DFT results

Compound; Space group; Case; Method; Remark; Result
c-Si; -; point defect Znᵢ, μ_tot(q = +1) = 1 μB, μ_tot(q = 0) = 0 μB; HSE06; such values missed their lab check; "energy released on relaxing charge state +1 from the equilibrium geometry of charge state 0 to its own 0.01 eV; HR factor, q = +1, starting at the q = 0 geometry 0.29; energy of the effective phonon mode at charge +1, 1D configuration coordinate for the +1/0 transition 34 meV; energy released on relaxing charge state 0 from the equilibrium geometry of charge state +1 to its own 0.01 eV; HR factor, q = 0, starting at the q = +1 geometry 0.29; energy of the effective phonon mode at charge 0, 1D configuration coordinate for the +1/0 transition 34 meV"
the gas-phase dissociative ionization e⁻ + Hdmamp → (CH3)2NCHC(CH3)2OH⁺ + H + 2 e⁻; -; parent molecule: 1-dimethylamino-2-methyl-2-propanol; ωB97M-V//ωB97X-D3(BJ); -; 0 K thermochemical threshold energy 9.04 eV
interstitial H near Si₃N₄ on polar GaN faces; -; 5.4 Å into the GaN from interface 2, the N face, (000-1), of GaN against Si3N4, bonded to 1 Ga + 1 N at charge +1, bonded to 3 Ga at charge -1; r2SCAN; "one site in one model; the H stays a proton, with its electrons on the stack's own atoms; the same calculation in HSE06 missed its lab check"; Hubbard U of the defect level, U_eff, with q = 0 as the middle charge state -1.51 eV
gas-phase ion-pair formation e⁻ + InMe(SiMe3) → In(SiMe3)⁺ + CH3⁻ + e⁻; -; -; B2GP-PLYP-D3(BJ)//ωB97X-D3(BJ); not checked against measurements; 0 K thermochemical threshold energy 7.63 eV
bixbyite In₂O₃; -; nearest-neighbor Mg_In–F_O pair, charge +1, spin 1/2, on the In site with 6 O at a mean 2.18 Å, about C1 symmetry, nucleus: In with 6 O at 2.12 to 2.29 Å, 2.29 Å from the atom with the most spin; r²SCAN on HSE06 geometries; -; "CQ(¹¹⁵In) 159 MHz; atomic spin population (Voronoi partitioning) -0.005 electrons"
β-Si₃N₄(0001) surface with OH and NH densities of 6.0 and 6.0 nm⁻², respectively; -; reaction O-H* + Ru(acac)2(CO)2 → O-Ru(acac)(CO)2* + Hacac (Ru(acac)2(CO)2 = bis(acetylacetonato)dicarbonylruthenium), slab cell with a surface area of 1.50 nm²; r²SCAN+rVV10; "not checked against measurements; the slab has a lower form"; "reaction energy from the separated reactants to the adsorbed products -0.16 eV; overall reaction energy, separated reactants to separated products 0.90 eV; overall reaction energy, separated reactants to separated products (annealed surface) 0.52 eV; desorption energy E_des of the gas-phase product 1.06 eV"
alpha-cristobalite SiO₂ (101) surface, single silanol coverage 4.9 /nm²; -; reaction O-H* + AlMe3 → O-AlMe2* + CH4 (first ligand exchange), lateral cell area of 1.63 nm²; transition-state theory on r²SCAN+rVV10; this method missed its lab check on barriers; "common logarithm of the barrier-crossing frequency per free site, in s⁻¹, from the gas at 1 Torr and 400 °C 4.3; log10 k_ads→TS (k in s⁻¹) at 100 °C 7.8; log10 k_ads→TS (k in s⁻¹) at 200 °C 8.9; log10 k_ads→TS (k in s⁻¹) at 300 °C 9.6; log10 k_ads→TS (k in s⁻¹) at 400 °C 10.2"
Cu; Fm-3m, cubic; step running along the [1-10] direction on the (110) facet, non-reconstructed (7 7 -1) vicinal slab, 1 ML step height, 12.5 Å terrace width; r²SCAN+rVV10 on rescaled PBEsol geometries; "rough, as it depends on the slab's thickness; such dipoles came out smaller than the few measured ones"; step dipole per period along the edge (positive values lower the work function) -0.030 D
H adatom on Mo(110) already carrying 2.7 N(CH₃)₂ species/nm²; -; lateral cell area: 1.12 nm²; optB88-vdW//rev-vdW-DF2; the same calculation in rev-vdW-DF2 missed its lab check on clean surfaces; "formation energy with H₂(g) as the reference state -0.72 eV; adsorption energy relative to that on the clean surface (positive = destabilized) -0.05 eV"
Si substituting for one Ir atom at a depth of 0.6 Å in Si-terminated IrSi(011); -; lattice parameters b < a < c, Si moves off the lattice site on relaxation; r²SCAN+rVV10 on rescaled rev-vdW-DF2 geometries; "the same calculation in rev-vdW-DF2 missed its lab check on pure metals; metastable, as the impurity lies lower away from the site"; formation energy of substitutional Si on the Ir site (referenced to the elemental solids) 0.84 eV
adsorbed layer of C atoms on Ir(211); -; lateral cell area: 1.09 nm²; rev-vdW-DF2; "the surface itself rearranges; at best metastable in rev-vdW-DF2; lies above a mixture of thinner and denser layers in rev-vdW-DF2; may be far too high, as forms that rebuild the surface were set aside"; "work function at a coverage of 12.8 per nm² 5.58 eV; average Bader charge per adsorbate at a coverage of 12.8 nm⁻² -0.47 e"
amorphous In-Ga-Zn oxide (In:Ga:Zn = 4:1:1); -; "Ga atom (neighbours O at 1.81, 1.83, 1.85 and 2.00 Å; nearest metal Ga at 2.83 Å; 2.19 Å from the defect) at an O vacancy (charge +2; the missing O was bonded to 2 In and 1 Ga; nearest metals In at 2.1 Å, In at 2.2 Å, Ga at 2.2 Å, In at 3.2 Å and In at 3.9 Å)"; r2SCAN; "such values missed their lab check; a learned potential made the glass"; "⁷¹Ga C_Q 31.0 MHz; quadrupolar asymmetry parameter ηQ 0.50"
a-InGaZnO (In:Ga:Zn = 3:1:1); -; "O atom (bonded to 3 In; 3.01 Å from the defect) at an O vacancy holding two H (charge +2; as one H on metal and a hydroxyl; the missing O was bonded to 3 In and 1 Ga; nearest metals Ga at 1.7 Å, In at 2.3 Å, In at 2.6 Å, In at 2.9 Å and In at 3.3 Å)"; r2SCAN; "such values missed their lab check; a learned potential made the glass"; "nuclear quadrupole coupling constant C_Q of ¹⁷O 4.50 MHz; quadrupolar asymmetry parameter ηQ 0.33"
the aqueous oxidation of the Si-H bond of Si(SiH3)(OH)2-H (a cluster model of silicon) by peracetic acid; -; 3 further explicit waters, etchant at 1 mol/L, multistep oxidation; PBE0-D3(BJ)/SMD//B3LYP-D4; this method missed its lab check; "ΔG‡ at 25 °C (maximum rise in G from the reactants or any prior minimum) 84.0 kJ mol⁻¹; decadic logarithm of the Eyring–Polanyi rate per bond in s⁻¹ at 25 °C with etchant at 1 mol dm⁻³ -1.9"
free-standing (101) slab of polar orthorhombic (Pca21) ZrO₂ with 8 cation layers; -; P ∥ c, Cl⁻(ads) on the P+ face and H⁺(ads) on the P− face, 1 of each per 37 Å² cell; LDA on r²SCAN+rVV10 geometries; not checked against measurements; "surface formation energy (mean of both faces, relative to the crystal and free HCl at 0 K) 1.23 J/m²; E_form from bulk monoclinic P21/c and free molecular HCl at 0 K 395.1 meV per cation; bulk energy of the parent phase with respect to monoclinic P21/c bulk 40.1 meV per cation; HCl adsorption energy per pair of charges placed on the faces, relative to the clean slab (negative if exothermic) -3.683 eV"
substitutional fluorine impurity (F_O) in low-density (4.75 g cm⁻³) amorphous InGaZnO₄; -; Fermi level at the conduction band edge, reference states ½F₂ and ½O₂, oxygen site with original nearest neighbors Ga (1.82 Å) and In (2.07, 2.17 Å); HSE06; "a learned potential made the glass; not checked against measurements; one site in one model"; "E_form, charge state +1 -0.47 eV; E_form, charge state -1 -0.61 eV"
SiC; F-43m; recoiling C atom, bonded to 4 Si, 184-atom cell at 0 K, kicked about 3° off [111], 68° from pointing at a bonded neighbour, on a line that passes 1.6 Å from the Si atom 3.2 Å ahead, one trajectory after a recoil of 20.6 eV; r2SCAN; not checked against measurements; stored defect energy after relaxation 6.45 eV
zinc-blende Si₀.₅Ge₀.₅; F-43m, cubic; point defect Zrᵢ, ordered alloy, lowest-energy configuration along the migration path; PBEsol; not checked against measurements; "minimum principal component of the elastic dipole tensor for q = 0 (positive = expansive) 6.9 eV; median of the three elastic dipole tensor eigenvalues for the defect with charge 0 (positive when the crystal tends to expand) 7.8 eV; highest principal component of the elastic dipole tensor, P_max (charge state 0, positive for expansion of the host) 7.8 eV"
zinc-blende ZnS; F-43m, cubic; F interstitial migration, path: the lowest for long-range travel, charge -1; r2SCAN; not checked against measurements; "ΔP_min, lowest principal value of the transition-state elastic dipole tensor less the orientational average of the ground-state one (P > 0 for expansion) -4.6 eV; intermediate principal value of the saddle-point elastic dipole tensor relative to the orientation-averaged ground state (positive = expansive) -2.4 eV; ΔP_max, largest principal elastic dipole of the transition state after subtracting the orientation-averaged ground-state dipole (positive for dilatation of the crystal) 3.6 eV"
clean (0001) facet of α-phase Al₂O₃; -; ordered monolayer of the sulfonic acid C18H38O3S (R-SO3H → RSO3* + H*, R = octadecyl, H* on a surface anion), 5.11 molecules per square nanometre, with 1 in the computational cell; rev-vdW-DF2; -; "count of tail torsion angles in the gauche state 0 per cell; average number of bonds anchoring the adsorbate to the surface 2 per molecule; average distance from the adsorbate's O to the surface Al atoms it is bonded to 2.00 Å"
wurtzite Al₀.₆₇Sc₀.₃₃N with 4.17% Ca on the cation sublattice and 4.17% O on the anion sublattice; -; cell and ions relaxed to zero stress, single Al₃₀Sc₁₆Ca₂N₄₆O₂ SQS cell; LDA; not checked against measurements; "lattice parameter a 3.289 Å; unit-cell parameter c 4.856 Å"
Si(CH₃)₂(OC(CH₃)(CHC(CH₃)(O)))* → Si(CH₃)(OC(CH₃)(CHC(CH₃)(O)))* + CH₃* on the Ni(111) surface; -; -; harmonic transition-state theory on optB88-vdW//rev-vdW-DF2; the same calculation in rev-vdW-DF2 missed its lab check on barriers; "200 °C forward rate constant, log10(k/s⁻¹) 7.3; 300 °C forward rate constant, log10(k/s⁻¹) 8.2; 400 °C forward rate constant, log10(k/s⁻¹) 8.8; log10 of the reverse reaction rate per site in s⁻¹ at unit coverages and 300 °C 7.3"
amorphous SiN:H network in which H makes up 20% of the atoms (Si₄₄N₆₂H₂₆ cell); -; one CO molecule, at the minimum-energy site of one simulation cell, centre 2.99 Å from the closest atom of the guest-free glass, closest contact C···H = 2.55 Å; PBE0-D3(BJ) on r²SCAN+rVV10 geometries; "not checked against measurements; the glass is a bond-switching model; for the intact gas, which may also react with the glass"; solution energy (relative to the free gas, negative if bound) -0.49 eV
β-phase Ga₂O₃ (C2/m) doped on O sites to Cl/(Cl + O) = 1.11 at.% (6.3×10²⁰ Cl atoms/cm³); -; periodic array of neutral dopants, site beside 3 Ga (1 of them tetrahedral), at the undoped r2SCAN lattice, no spin-orbit coupling; LAK on r²SCAN geometries; not checked against measurements; Fermi level position above the CBM (pristine host, same electron density, compensating jellium) 0.820 eV